Computed values

Li2ZnGe (#216) by DFT (LDA) (remark: doubtful) => density of electronic states g(E) within roughly 0.2 eV on either side of the Fermi level 0.032 states/eV per atom
CeCu2Ge2(100) (#139), slab thickness = 4.1 Å by DFT-PBEsol (remark: doubtful) => density of electronic states g(E) within roughly 0.2 eV on either side of the Fermi level 1.860 states/eV per atom
Ni3Sn2Sb2(001) (#12), slab thickness = 10.4 Å by DFT-PBE => density of electronic states g(E) within roughly 0.2 eV on either side of the Fermi level 0.538 states/eV per atom
W(111), slab thickness = 14.6 Å by DFT-PBEsol => density of electronic states g(E) within roughly 0.2 eV on either side of the Fermi level 0.437 states/eV per atom
ScGe (#63) by PW91 => density of electronic states g(E) within roughly 0.2 eV on either side of the Fermi level 0.510 states/eV per atom, average Fermi velocity 4.325 10⁵ m/s
Ta2Co (#140) by DFT-r2SCAN => density of electronic states g(E) within roughly 0.2 eV on either side of the Fermi level 0.851 states/eV per atom
PdCd3(111) (#221), slab thickness = 9.6 Å by DFT-PBE (remark: doubtful: the k-mesh, or the interpolation on it, may be too coarse) => density of electronic states g(E) within roughly 0.2 eV on either side of the Fermi level 0.512 states/eV per atom
CoNiSi2, (110) film, about 9 Å thick ({110} on the underlying tetragonal axes), with Cu for the outermost Co by DFT-PBE => density of electronic states g(E) within roughly 0.2 eV on either side of the Fermi level 0.301 states/eV per atom
HfNi2Si2 (I4/mmm) by revPBE => density of electronic states g(E) within roughly 0.2 eV on either side of the Fermi level 0.549 states/eV per atom
Ti3Cr2N5(100) (#12), slab thickness = 17.0 Å by DFT-r2SCAN => density of electronic states g(E) within roughly 0.2 eV on either side of the Fermi level 0.297 states/eV per atom, spin polarization around the Fermi energy -42.91 %, largest atomic spin magnetic moment 2.059 μ_B
HfZrCN (P4/mmm), (110) surface, 6.9 Å film by DFT-PBEsol (remark: doubtful: the k-mesh, or the interpolation on it, may be too coarse) => density of electronic states g(E) within roughly 0.2 eV on either side of the Fermi level 0.279 states/eV per atom
Ti (#191) by DFT-PBEsol => density of electronic states g(E) within roughly 0.2 eV on either side of the Fermi level 0.983 states/eV per atom, average Fermi velocity 2.243 10⁵ m/s
α-AgF2 (#61), freestanding sheet, 1 ML by r²SCAN+D3(BJ) => density of electronic states g(E) within roughly 0.2 eV on either side of the Fermi level 0.822 states/eV per atom
AlRhCo2(110) (#47), slab thickness = 6.3 Å by DFT (LDA) => density of electronic states g(E) within roughly 0.2 eV on either side of the Fermi level 1.338 states/eV per atom, spin polarization around the Fermi energy -43.43 %, largest atomic spin magnetic moment 1.385 μ_B
B1 HfC(110), slab thickness = 9.7 Å by MS2 => density of electronic states g(E) within roughly 0.2 eV on either side of the Fermi level 0.293 states/eV per atom
δ-TiH2(111), slab thickness = 7.7 Å by DFT-PBEsol => density of electronic states g(E) within roughly 0.2 eV on either side of the Fermi level 0.766 states/eV per atom
NiGe, thin film exposing the (001) face, approximately 9 Å thick by DFT-PBE (remark: doubtful) => density of electronic states g(E) within roughly 0.2 eV on either side of the Fermi level 0.482 states/eV per atom
Cu2Al3(10-10) (#164), slab thickness = 14.4 Å by DFT-PBEsol => density of electronic states g(E) within roughly 0.2 eV on either side of the Fermi level 0.322 states/eV per atom
Au(110) (#229), slab thickness = 11.5 Å by WC => density of electronic states g(E) within roughly 0.2 eV on either side of the Fermi level 0.308 states/eV per atom
WTi5C6(100) (#12), slab thickness = 6.4 Å by DFT-r2SCAN (remark: doubtful) => density of electronic states g(E) within roughly 0.2 eV on either side of the Fermi level 0.301 states/eV per atom
Ni3AgZn4 (Cmmm), (010) surface, 18.0 Å film by DFT-PBE => density of electronic states g(E) within roughly 0.2 eV on either side of the Fermi level 0.423 states/eV per atom
cubic TaC(110), slab thickness = 7.9 Å by optB88-vdW => density of electronic states g(E) within roughly 0.2 eV on either side of the Fermi level 0.457 states/eV per atom
TaWN2 (P-6m2), (11-20) surface, 5.8 Å film by DFT-PBEsol => density of electronic states g(E) within roughly 0.2 eV on either side of the Fermi level 0.531 states/eV per atom
PtTe, thin film exposing the (10-10) face, approximately 7 Å thick by DFT-PBE (remark: doubtful) => density of electronic states g(E) within roughly 0.2 eV on either side of the Fermi level 0.501 states/eV per atom